We ran transition-state theory on optB88-vdW//r²SCAN+rVV10 (no better than guessing on published processes) on the initial uptake of bis(ethylcyclopentadienyl)ruthenium after the inhibitor butylphosphonic acid (100 Pa; a layer with a one-molecule gap in each cell wherever it stays, which leaves SiOCH with none) on bare Mo(110) versus methylated amorphous SiO2 (a model of SiOCH), with 2.8 Si-CH3 and 1.4 OH per nm² (precursor at 10 Pa) (remark: r2SCAN+rVV10 missed its lab check on sticking probabilities; first steps on ideal surfaces, not a film's selectivity; one patch of a glass that a learned potential made; the slab may have a lower form; this approach missed its lab check on selectivity; uptake on Mo(110) may be too low; uptake on SiOCH may be too high) and found that its log10 of the relative uptake rate on Mo(110) versus SiOCH at 250 °C is -24.0.